Calculated properties

Formula	System	Theory	Remark	Quadrupole coupling C_Q of ⁷¹Ga [MHz]
amorphous form of InGaZnO4	Ga atom (bonded to 5 O; 2.99 Å from the defect) at an O vacancy (charge 0; the missing O was bonded to 2 Ga and 1 Zn; nearest metals Ga at 1.1 Å, Zn at 2.1 Å, Ga at 2.8 Å, Ga at 3.0 Å and Ga at 3.2 Å)	HSE06 on r2SCAN geometries	such values missed their lab check; a learned potential made the glass	-16.3